Simulation summary

1. Ni2Cu2Zn3Ge (Pn-3m), (211) surface, no spin: DFT (r2SCAN) E$_{vac}$ − E$_F$ 4.55 eV
2. HfZr$_2$Ge(120) surface (P4$_2$/n): DFT (r2SCAN) E$_{vac}$ − E$_F$ 3.67 eV
3. PtAlSi(101) surface (P4$_2$/mmc): DFT (r2SCAN) E$_{vac}$ − E$_F$ 4.72 eV
4. ErPdGa$_2$(010) surface (Cmcm): DFT (r2SCAN) E$_{vac}$ − E$_F$ 4.45 eV